Computed values

According to Boltzmann equation in r²SCAN, Ho6IrO12 in R-3 (remark: without scattering by spins) has a max-to-min anisotropy ratio of the phonon thermal conductivity at room temperature from r²SCAN BTE calculations of 1.33, a lowest directional κL at room temperature (r2SCAN, phonon BTE) of 4.25 W m-1 K-1 and a κl,avg at room temperature (r²SCAN) of 4.72 W m-1 K-1.
According to r²SCAN+U, NbV3O8 in Immm has a density ρ of 4.96 g cm⁻³ and an energy relative to competing phases of 17 meV/atom.
At the r²SCAN+rVV10 level, Cd5P2I4 in Pm shows a bulk modulus B of 25 GPa.
At the HSE06 hybrid DFT level, GaAl3Se4 in P3m1 shows a mean atomic volume of 27.7 Å^3/atom.